First-principles data

Crystal & Case & Method & Remark & E$_v$ vs. top-surface vacuum level [eV] & Conduction band edge with respect to the vacuum level above the slab [eV] \\
\hline
MoSi$_2$N$_4$/MoSi$_2$N$_4$ bilayer at 0° twist in AbBcBbA BcCaCcB registry & ε$_{biaxial}$ = -4%, registry given bottom first, anions in caps & rev-vdW-DF2 & not checked against measurements & -6.001 & -3.389 \\
a bilayer of α-In2Se3-type Ga2Te3 (fourfold side down) in AbBcA CbBaC stacking & sites lettered from the bottom, anions in capitals & LDA & not checked against measurements; rough, as the gap is nearly or fully closed; a layer's own planes slip at some shifts, so it may keep its form only by symmetry & -5.242 & -5.343 \\